{"formula": "aminated monoclinic HfO2(001) with 3.8 bridging NH2 and 3.8 bridging OH per nm²", "case": "band of the Hf-Cl stretch of Cl bonded to Hf (the lower in wavenumber of 2 such; one mode per cell) at the reacting site after the step N-H* + HfCl4 → N-HfCl3* + HCl, 1.1 nm² per periodic cell", "xc": "rev-vdW-DF2", "remark": "the product may have lower forms", "average bond length for the stretching mode [Å]": 2.404}
{"formula": "surface-hydroxylated α-Al2O3(0001) with bridge-bonded OH at an areal density of 15.3 nm⁻²", "case": "band of the O-H stretch of OH bonded to two Al (one mode per cell) at the reacting site before the step O-SiMe3* + TiCl4 → O-TiCl3* + SiMe3Cl (earlier: SiMe3(NMe2) binds at O-H and loses NMe2 as HNMe2), 1.4 nm² per periodic cell", "xc": "rev-vdW-DF2", "remark": "such values missed their lab check in r2SCAN+rVV10", "harmonic normal-mode frequency [1/cm]": 3666}
{"formula": "amorphous In-Zn oxide (In:Zn = 1:2)", "case": "O atom (bonded to 2 In and 2 Zn; 3.38 Å from the defect) at an O vacancy holding one H (charge +1; as H on metal; the missing O was bonded to 3 Zn; nearest metals Zn at 1.7 Å, Zn at 1.8 Å, Zn at 2.7 Å, Zn at 2.9 Å and Zn at 3.2 Å)", "xc": "r2SCAN", "remark": "such values missed their lab check; a learned potential made the glass", "nuclear quadrupole coupling constant C_Q of ¹⁷O [MHz]": -2.56, "electric field gradient asymmetry parameter": 0.64}
{"formula": "hydrogenated silicon-rich silicon nitride (SRN, a-SiN:H, H atomic fraction 13%) represented by Si52N56H16", "case": "reaction Si-Si + H2 → Si-H + H-Si of one molecule with one Si-Si bond, at one 2.37 Å bond picked as typical, with the attacked Si bonded to 2 N and 2 Si, and the leaving Si to 1 H, 2 N and 1 Si at angles of 100°, 114° and 119° to the bond, with the molecule beside it, before it reacts", "xc": "r2SCAN+rVV10", "remark": "the glass is a bond-switching model", "distance between the attacked and leaving Si atoms [Å]": 2.37, "distance from the molecule-derived attacking H to the attacked Si site [Å]": 5.49, "distance between the attacking H of the molecule and the transferred H [Å]": 0.75, "distance d(Si–H) between the leaving and transferred atoms [Å]": 5.19}
{"formula": "F-43m phase of SiGe with Zn-for-Ge substitution at 6.25% of the Ge positions (doping level 1.5×10²¹ cm⁻³)", "case": "ordered alloy supercell, periodic charge-neutral doping, pristine r2SCAN lattice constants, SOC not included", "xc": "LAK on r2SCAN geometries", "remark": "not checked against measurements", "position of the L conduction-band minimum relative to E_c before doping [eV]": 0.451, "shift of the L-point conduction band valley relative to E_C after doping [eV]": 0.037}
{"formula": "a-InGaO (In:Ga = 1:5)", "case": "O atom (bonded to 3 Ga at 1.95 to 2.00 Å), defect-free, melt-quenched sample 4", "xc": "HSE06 on r2SCAN geometries", "remark": "such values missed their lab check; a learned potential made the glass", "nuclear quadrupole coupling constant C_Q of ¹⁷O [MHz]": 4.10}
{"formula": "lone Cu adatom on biaxially stretched single-layer WSe2 (1.5% tensile strain)", "xc": "r2SCAN+rVV10", "shortest adatom–Se bond length at the saddle point of the hop with the lowest activation energy [Å]": 2.39, "z_TS − z_top(clean) for the lowest-barrier hop [Å]": 1.70, "net Bader charge at the saddle point of the lowest-energy hopping path [e]": 0.19, "abs(m_s) of the adatom from Hirshfeld partitioning, saddle point of the lowest-barrier hop [μB]": 0.45}
{"formula": "otherwise clean silicon (001) surface with (2×1) terraces separated by rebonded SB steps", "case": "reaction CH3* + H* → CH4(g) (recombinative desorption) at the two atoms of the upper terrace's last dimer (Si-CH3 and Si-H), in-plane supercell area 4.73 nm²", "xc": "rev-vdW-DF2//r2SCAN+rVV10", "remark": "r2SCAN+rVV10 missed its lab check on barriers; its electronic state is in doubt; the steps were kept buckled, though a level form with spins is lower in some methods", "reverse activation energy from the adsorbed products [eV]": 1.16}
{"formula": "Br-covered Al(100) at a coverage of 12.6 Br atoms/nm², starting from the clean surface", "case": "1.27 nm² slab cell", "xc": "r2SCAN+rVV10", "remark": "a rebuilt layer, which a real surface needn't reach", "⟨q_Bader⟩ before modification, surface Al sites taking up 1 added Br [e]": 0.00, "mean Bader charge of surface Al bonded to 1 added Br, after modification [e]": 0.38, "starting mean length of the surviving Al–Al back bonds at surface Al to which 1 added Br will be bonded [Å]": 2.845, "mean bond distance from surface Al carrying 1 added Br to its back-bonded Al neighbours, intact bonds, after modification [Å]": 2.790}
{"formula": "hydroxylated α-cristobalite SiO2(101) (single silanols, 4.9 OH/nm²)", "case": "reaction O-AlEt(OH)* + H2O → O-Al(OH)2* + C2H6 (co-reactant's ligand exchange; following O-H* + AlEt3 → O-AlEt2* + C2H6 and then O-AlEt2* + H2O → O-AlEt(OH)* + C2H6; the grafted Al is bonded to one O and one OH of the surface), A_cell = 1.63 nm²", "xc": "transition-state theory on HSE06-D3(BJ)//r2SCAN+rVV10 with a CCSD(T) cluster correction", "remark": "r2SCAN+rVV10 missed its lab check on barriers", "common logarithm of the rate coefficient in s⁻¹ for reaction from the adsorbed state at T = 400 °C": 1.9}
{"formula": "(111) surface of germanium with one Br atop every top-layer Ge atom", "case": "etch step (*Ge)2GeBr2 + H2O(g) → (*Ge)GeBr2(OH) + *GeH (H2O breaking the Ge-Ge back bond; once the site has reacted with 1 Br2), 1.25 nm² slab cell", "xc": "RPBE//r2SCAN+rVV10", "remark": "r2SCAN+rVV10 missed its lab check on barriers; a barrierless path may exist; a higher saddle may lie on the way; an adsorbed atom starts beneath the surface; includes the strain of a crowded layer; other bonds change too; the saddle covers only a later part of the step", "transition-state energy relative to the initial state of the path [eV]": 1.13, "E_TS − E_separated reactants [eV]": -1.99}
{"formula": "a-In–Ga–Zn–O with cation ratio In:Ga:Zn = 3:1:1", "case": "Ga atom (bonded to 4 O; 1.80 Å from the defect) at an O vacancy (charge +2; the missing O was bonded to 2 In and 1 Ga; nearest metals Ga at 1.8 Å, In at 2.0 Å, In at 2.5 Å, In at 3.4 Å and Zn at 3.5 Å)", "xc": "r2SCAN", "remark": "such values missed their lab check; a learned potential made the glass; includes a lasting rearrangement of the glass", "C_Q (e²qQ/h) of ⁷¹Ga [MHz]": 17.6, "electric field gradient asymmetry parameter": 0.20}
{"formula": "Ru", "sg": "P63/mmc, no. 194", "case": "ordered alloy with Sb on 1 of 16 Ru sites, neutral Ru15Sb supercell, space group P-6m2, uniaxial tension along [0001], all other stress components relaxed", "xc": "RPBE", "remark": "not checked against measurements; earlier instabilities weren't tested; the pure host has one before its peak", "ideal tensile strength σ_ideal at the first Cauchy stress maximum [GPa]": 29.6, "engineering strain at the peak of the tensile stress–strain curve [%]": 11.1, "change in ideal tensile strength relative to the pure host [%]": -25.6}
{"formula": "monoclinic ZrO2", "case": "hafnium-tantalum pair (HfZr–TaZr), charge 0, spin 1/2, about C1 symmetry, nucleus: Hf with 7 O at 2.05 to 2.26 Å, part of the defect, 3.45 Å from the atom with the most spin", "xc": "PBEsol on HSE06 geometries", "net spin within the atom's Voronoi cell [electrons]": 0.001}
{"formula": "pristine copper (100) substrate", "case": "surface Cu atom (bonded to 8 Cu, and to Hf of the adsorbate; 0.3 Å below the adsorbate-free surface's top heavy atom) beside intact adsorbed HfCl4, adsorbate coverage of 0.99 per nm²", "xc": "r2SCAN+rVV10", "min. Cu-Cu bond distance [Å]": 2.36, "largest bond length d(Cu–Cu) [Å]": 2.51, "surface–adsorbate Cu–Hf bond length [Å]": 2.42}
{"formula": "TaCl5 adsorbed on Ta-precovered (17.9 nm⁻²) Al-terminated Al3Ta(110)", "case": "slab cell with a surface area of 1.4 nm²", "xc": "rev-vdW-DF2", "remark": "an adsorbed state may be short-lived; it may split as it lands", "q_ads (Bader) [e]": -1.89, "adsorption-induced work function change [eV]": 0.63, "maximum harmonic vibrational wavenumber of the adsorbate [1/cm]": 298}